Task: estimate the ωB97M-V//r2SCAN+rVV10 result for the reaction PH2(tBu) → PH(tBu)* + H* (opening one of the surface's Si-O bonds; PH2(tBu) = (tert-butyl)phosphine) on dried a-SiO2 with strained, exposed Si sites and 1.4 free OH/nm² (surface cell area 1.45 nm²) (remark: r2SCAN+rVV10 missed its lab check on barriers; one patch of a glass that a learned potential made; the slab has a lower form).
Answer: E_a from the adsorbed state 1.38 eV and TS energy relative to separated reactants 0.18 eV

Task: estimate the HSE06-D3(BJ)//r2SCAN+rVV10 result for the etch step (*Si)(*SiH)2SiH + H2O(g) → (*Si)(*SiH)SiH(OH) + *SiH2 (H2O breaking the Si-Si chain bond) on Si(110) with a monolayer of H (one on each outermost Si atom) (cell area 1.25 nm²) (remark: r2SCAN+rVV10 missed its lab check on barriers).
Answer: energy barrier from the adsorbed reactants to the transition state 1.88 eV, barrier height relative to the separated reactants 1.75 eV, back-reaction barrier 1.44 eV and effective activation energy E_a,eff (greatest rise from any state to any later state) 1.88 eV